First-principles data

Task: estimate the r²SCAN result for IrCaSr2O6 (P21/c) (temperature: 300 K).
Answer: upper cut-off frequency enclosing 50% of the integrated spectral thermal conductivity κ(ω) for 100 nm grains 61 1/cm and upper cut-off frequency enclosing 90% of the integrated spectral thermal conductivity κ(ω) for 100 nm grains 143 1/cm

Q: What does r²SCAN+rVV10 give for La3Au3Bi4 (I-43d) (at 600 K)?
A: The upper cut-off frequency enclosing 50% of the integrated spectral thermal conductivity κ(ω) for 100 nm grains is 29 1/cm and the upper cut-off frequency enclosing 90% of the integrated spectral thermal conductivity κ(ω) for 100 nm grains is 58 1/cm.

Q: What does r²SCAN+rVV10 give for InScS3 (Cmc21) (temperature: 300 K)?
A: The upper cut-off frequency enclosing 50% of the integrated spectral thermal conductivity κ(ω) for 100 nm grains is 64 1/cm and the upper cut-off frequency enclosing 90% of the integrated spectral thermal conductivity κ(ω) for 100 nm grains is 141 1/cm.

Task: estimate the r²SCAN result for SrY2O4 (Fd-3m) (at 600 K).
Answer: upper cut-off frequency enclosing 50% of the integrated spectral thermal conductivity κ(ω) for 100 nm grains 72 1/cm and upper cut-off frequency enclosing 90% of the integrated spectral thermal conductivity κ(ω) for 100 nm grains 182 1/cm